- RuSiP3O11 [R-3c]: r²SCAN mean on-site interatomic force constant (IFC) for Ru 468 N/m, mean on-site interatomic force constant (IFC) for Si 788 N/m, mean on-site interatomic force constant (IFC) for P 986 N/m, mean on-site interatomic force constant (IFC) for O 395 N/m
- gamma-manganese(IV) oxide [C2/m]: r2SCAN+U mean on-site interatomic force constant (IFC) for Mn 446 N/m, mean on-site interatomic force constant (IFC) for O 263 N/m
- BaMgS3Zn [Cmcm]: r²SCAN mean on-site interatomic force constant (IFC) for Ba 65 N/m, mean on-site interatomic force constant (IFC) for Mg 65 N/m, mean on-site interatomic force constant (IFC) for Zn 119 N/m, mean on-site interatomic force constant (IFC) for S 102 N/m
- NiSeO4 [Cmcm]: r2SCAN+U mean on-site interatomic force constant (IFC) for Ni 182 N/m, mean on-site interatomic force constant (IFC) for Se 915 N/m, mean on-site interatomic force constant (IFC) for O 271 N/m
- CrSe3Si [R-3]: r2SCAN+rVV10 mean on-site interatomic force constant (IFC) for Cr 152 N/m, mean on-site interatomic force constant (IFC) for Si 272 N/m, mean on-site interatomic force constant (IFC) for Se 140 N/m
- BaF3 [Pmmn]: r²SCAN mean on-site interatomic force constant (IFC) for Ba 102 N/m, mean on-site interatomic force constant (IFC) for F 59 N/m
- Sr3Te2Se [Immm]: r2SCAN+rVV10 mean on-site interatomic force constant (IFC) for Sr 67 N/m, mean on-site interatomic force constant (IFC) for Te 74 N/m, mean on-site interatomic force constant (IFC) for Se 60 N/m
- Ba2Cu2O13P2Te2 [C2/c]: r²SCAN mean on-site interatomic force constant (IFC) for Ba 85 N/m, mean on-site interatomic force constant (IFC) for Cu 224 N/m, mean on-site interatomic force constant (IFC) for P 967 N/m, mean on-site interatomic force constant (IFC) for Te 437 N/m, mean on-site interatomic force constant (IFC) for O 275 N/m
- KNaNdO5Ta [P4/nmm]: r²SCAN mean on-site interatomic force constant (IFC) for K 30 N/m, mean on-site interatomic force constant (IFC) for Na 77 N/m, mean on-site interatomic force constant (IFC) for Nd 195 N/m, mean on-site interatomic force constant (IFC) for Ta 692 N/m, mean on-site interatomic force constant (IFC) for O 204 N/m
- Ba3Fe2O5Te [P4/mmm]: r²SCAN mean on-site interatomic force constant (IFC) for Ba 106 N/m, mean on-site interatomic force constant (IFC) for Fe 200 N/m, mean on-site interatomic force constant (IFC) for O 124 N/m, mean on-site interatomic force constant (IFC) for Te 73 N/m
- beta-BaCu2S2: r²SCAN mean on-site interatomic force constant (IFC) for Ba 59 N/m, mean on-site interatomic force constant (IFC) for Cu 40 N/m, mean on-site interatomic force constant (IFC) for S 100 N/m
- rubidium niobate [P4mm]: r²SCAN mean on-site interatomic force constant (IFC) for Rb 55 N/m, mean on-site interatomic force constant (IFC) for Nb 585 N/m, mean on-site interatomic force constant (IFC) for O 207 N/m
- AlGaMgTe4 [I-4]: r2SCAN+rVV10 mean on-site interatomic force constant (IFC) for Mg 80 N/m, mean on-site interatomic force constant (IFC) for Ga 125 N/m, mean on-site interatomic force constant (IFC) for Al 138 N/m, mean on-site interatomic force constant (IFC) for Te 107 N/m
- Zr3N4 [R-3m]: r²SCAN mean on-site interatomic force constant (IFC) for Zr 295 N/m, mean on-site interatomic force constant (IFC) for N 229 N/m
- Ca2InNbO6 [P21/c]: r²SCAN mean on-site interatomic force constant (IFC) for Ca 121 N/m, mean on-site interatomic force constant (IFC) for In 277 N/m, mean on-site interatomic force constant (IFC) for Nb 456 N/m, mean on-site interatomic force constant (IFC) for O 184 N/m
- HfInO6Sr2 [P21/c]: r²SCAN mean on-site interatomic force constant (IFC) for Sr 85 N/m, mean on-site interatomic force constant (IFC) for In 240 N/m, mean on-site interatomic force constant (IFC) for Hf 217 N/m, mean on-site interatomic force constant (IFC) for O 143 N/m
- Ca2O5Te [C2/c]: r²SCAN mean on-site interatomic force constant (IFC) for Ca 125 N/m, mean on-site interatomic force constant (IFC) for Te 737 N/m, mean on-site interatomic force constant (IFC) for O 217 N/m
- B2BaGeO6 [R-3]: r²SCAN mean on-site interatomic force constant (IFC) for Ba 99 N/m, mean on-site interatomic force constant (IFC) for Ge 430 N/m, mean on-site interatomic force constant (IFC) for B 616 N/m, mean on-site interatomic force constant (IFC) for O 346 N/m
- Ba2CrO4 [P21/c]: r2SCAN+U mean on-site interatomic force constant (IFC) for Ba 94 N/m, mean on-site interatomic force constant (IFC) for Cr 529 N/m, mean on-site interatomic force constant (IFC) for O 168 N/m
- iron(III) antimonate [Cmmm]: r2SCAN+U mean on-site interatomic force constant (IFC) for Fe 236 N/m, mean on-site interatomic force constant (IFC) for Sb 554 N/m, mean on-site interatomic force constant (IFC) for O 235 N/m
- AgO6SbW [P-31c]: r²SCAN mean on-site interatomic force constant (IFC) for Ag 40 N/m, mean on-site interatomic force constant (IFC) for W 571 N/m, mean on-site interatomic force constant (IFC) for Sb 554 N/m, mean on-site interatomic force constant (IFC) for O 232 N/m
- Ca2CuO6Ru [P21/c]: r²SCAN mean on-site interatomic force constant (IFC) for Ca 128 N/m, mean on-site interatomic force constant (IFC) for Cu 209 N/m, mean on-site interatomic force constant (IFC) for Ru 447 N/m, mean on-site interatomic force constant (IFC) for O 169 N/m
- Sr3(BO3)2 [R-3c]: r²SCAN mean on-site interatomic force constant (IFC) for Sr 136 N/m, mean on-site interatomic force constant (IFC) for B 591 N/m, mean on-site interatomic force constant (IFC) for O 282 N/m
- AuBaS6 [P-1]: r2SCAN+rVV10 mean on-site interatomic force constant (IFC) for Ba 63 N/m, mean on-site interatomic force constant (IFC) for Au 182 N/m, mean on-site interatomic force constant (IFC) for S 140 N/m